DFT results

At the r²SCAN+rVV10//rev-vdW-DF2 level, the reaction HI* → H* + I* on Al-terminated θ-CuAl2(001) precovered with 13.7 O per nm² (1.46 nm² cell) (remark: the same calculation in rev-vdW-DF2 missed its lab check on clean surfaces' barriers; the surface itself rearranges; the layer rearranges into a lower form than its reference; the layer has a lower arrangement that the search missed; the barrier may be far too high, as the path may not begin at the reactant's lowest pose; the saddle has no imaginary mode on a rigid slab; counts from the reactant's rearranged layer; the top may be too high, as its layer is in a higher form than the reactant's; may include a further rebuilding of the surface; the saddle is mainly another motion than the bond's breaking) shows an Ea,rev (from separately adsorbed products) of 3.57 eV. At the scalar-relativistic MP2 level, an isolated pair of neutral Ge and Rh atoms (lowest electronic state found, head-on collision, by centre-of-mass energy) (remark: not checked against measurements) shows a closest-approach distance at 30 eV of 1.319 Å and a closest-approach distance at 100 eV of 1.092 Å. At the rev-vdW-DF2 on r²SCAN+rVV10 geometries level, an isolated O atom on suspended monolayer h-BN with one N monovacancy (the relaxed defect's two sides differ, and one is called the upper, where it lands from below) shows a total magnetization of 1 μ_B. At the HSE06 on r²SCAN+rVV10 geometries level, the polar Pca2₁ phase of Hf₀.₅Zr₀.₅O₂ with 6.25 cat.% Ce (clamped to the polar phase's (111) plane at +2% biaxial strain, in its own lowest orientation, one quasi-random Hf15Zr15Ce2O64 cell) (remark: not checked against measurements) shows a calculated band gap (counting any defect levels) of 3.90 eV. At the LAK on r²SCAN geometries level, C-doped Si (Fd-3m, 3.9×10²⁰ cm⁻³, 0.781 at.% substitutional C) (periodic array of neutral dopants, at the undoped r2SCAN lattice, no spin-orbit coupling) (remark: not checked against measurements) shows a ratio of free-carrier concentration in the host bands to dopant concentration of 0.00. At the transition-state theory on r²SCAN+rVV10 level, MoO2Br2 adsorbed on clean Ru(0001) surface (1.01 nm² cell) (remark: the adsorbed molecule has a nearly broken bond) shows an Arrhenius desorption activation energy of the intact molecule at 250 °C of 4.19 eV, a log10 of the prefactor of molecular desorption in s⁻¹ at 250 °C of 18.1, a log10 of the molecular desorption rate constant in s⁻¹ at 150 °C of -31.8, a log10 of the molecular desorption rate constant in s⁻¹ at 250 °C of -22.3, a log10 of the molecular desorption rate constant in s⁻¹ at 350 °C of -15.8 and a log10 of the molecular desorption rate constant in s⁻¹ at 450 °C of -11.2. At the GGA-PBEsol level, a 2-atom Ag cluster on W(110) (lowest form found, unreacted with the surface) (remark: the same calculation in r2SCAN+rVV10 missed its lab check) shows an energy gain per atom on clustering of isolated adatoms (positive if clustering is favorable) of 0.05 eV, an energy to remove one atom from the cluster as an isolated adatom of 0.10 eV, an excess energy per atom relative to the bulk metal of -0.07 eV and a per-atom atomisation energy of the adsorbed cluster into gas-phase atoms, leaving the clean slab of 3.16 eV. According to B3LYP-D4/C-PCM, the intermediate in the aqueous oxidation of the Si-H bond of Si(SiH3)(OH)2-H (a cluster model of silicon) by HO2⁻ (3 further explicit waters, etchant at 1 mol/L, multistep oxidation; at this point: adduct) has a r(Si–H_leaving) of 1.544 Å. According to r²SCAN, a free-standing 1.21 nm diameter [100] nanowire of NiSi2 in Fm-3m (48 atoms per repeat, as Ni16Si32, 300 K, current along the wire, by projection on atomic spheres) (remark: very sensitive to the Fermi level) has a fraction of the ballistic conductance carried by undercoordinated atoms of 67.0 %. According to ωB97X-D3(BJ), gaseous PbI4⁻ (doublet, anion of: lead tetraiodide) has a zero-point vibrational energy (ZPVE) of 0.047 eV, a lowest harmonic vibrational frequency of 25 cm^-1 and a maximum harmonic vibrational wavenumber of 160 cm^-1. At the r²SCAN+rVV10 level, BCl₃ on amorphous HfO₂ bearing 6.7 nm⁻² F (coverage 0.84 per nm², intact) (remark: one small patch, and a learned potential made the glass; the surface is metastable, as it has a lower form) shows a slab deformation energy of 0.98 eV, a distortion energy of the adsorbate, E_dist,ads of 1.93 eV, an interaction energy between the deformed adsorbate and the deformed surface of -4.43 eV, a nonlocal dispersion contribution to the adsorption energy of -0.47 eV, a ΔE_ZPE on adsorption of 0.03 eV and a highest harmonic vibrational frequency of the adsorbate of 944 cm^-1. According to transition-state theory on r²SCAN+rVV10 (no better than guessing on published processes), the initial uptake of MoO2Br2 after the inhibitor acetylacetone (enol) (100 Pa; a layer with a one-molecule gap in each cell wherever it stays) on uncovered TiN(100) compared with amorphous SiO₂ having an OH density of 4.1 nm⁻² (precursor at 10 Pa) (remark: this method missed its lab check on sticking probabilities; first steps on ideal surfaces, not a film's selectivity; one patch of a glass that a learned potential made; the limits are for a further step that takes 1 s or no time; the slab has a lower form; this approach missed its lab check on selectivity; uptake on TiN(100) is rough) has a lower-bound log₁₀ uptake-rate ratio, TiN(100)/SiO₂, at 250 °C of 2.2, a lower-bound log₁₀ uptake-rate ratio, TiN(100)/SiO₂, at 400 °C of 2.8, a lower-bound log₁₀ uptake-rate ratio, TiN(100)/SiO₂, at 550 °C of 3.2, an upper limit of the common logarithm of the ratio of the uptake rate on the (100) surface of TiN to that on SiO₂ at 250 °C of 4.6, an upper limit of the common logarithm of the ratio of the uptake rate on the (100) surface of TiN to that on SiO₂ at 400 °C of 4.7 and an upper limit of the common logarithm of the ratio of the uptake rate on the (100) surface of TiN to that on SiO₂ at 550 °C of 4.7. According to rev-vdW-DF2, the reaction CHOH* → CH* + OH* on Si-terminated CoSi2(111) has a TS C···O distance (bond cleavage) of 1.92 Å, a ν_imag of the transition state (magnitude, slab frozen) of 323 cm^-1, a q_Bader(ads) at the TS of -1.29 e and a ZPE correction to the forward barrier of -0.07 eV. At the r²SCAN+rVV10//PBE0-D3(BJ) level, the gas-phase reaction Al(CH3)ClF → Al(CH3)F + Cl (remark: not checked against measurements) shows a molar reaction enthalpy at 298 K of 493.2 kJ mol⁻¹. At the transition-state theory on r²SCAN+rVV10 level, the reaction SiHCl3(g) → SiHCl2* + Cl* (dissociative adsorption) at two neighbouring top atoms (bare C and bare C) on otherwise H-covered 4H-SiC(000-1) (0.98 nm² cell) (remark: this method missed its lab check on barriers; a spin crossing wasn't calculated; its electronic state is in doubt) shows a log₁₀ of the rate of crossing the barrier from the gas, per free site, in s⁻¹, at p = 1 Torr and T = 1100 °C of 0.4, a log₁₀ of the rate of crossing the barrier from the gas, per free site, in s⁻¹, at p = 1 Torr and T = 1350 °C of 0.7, a log₁₀ of the rate of crossing the barrier from the gas, per free site, in s⁻¹, at p = 1 Torr and T = 1600 °C of 1.0 and a log10[k(1100 °C)/s⁻¹], starting from the adsorbed state of 9.6. At the HSE06 ΔSCF level, a Si atom (bonded to 4 O at 1.58 to 1.71 Å; 3.1 Å from the defect's centre; 0.4 Å into the amorphous SiO2 from the interface) at interstitial H (charge +1; 2.3 Å into the amorphous SiO2 from the interface) in a stack of amorphous SiO₂ with an amorphous HfO₂ overlayer (remark: atoms' shifts narrowly missed their lab check; one small model of the interface; includes a wider rearrangement of the stack; atoms move off their sites; the frozen core made Si's shifts 12% too large in test molecules) shows a Si 2p XPS peak shift toward higher binding energy from the average position inside the amorphous SiO₂ before the defect is introduced of 0.03 eV.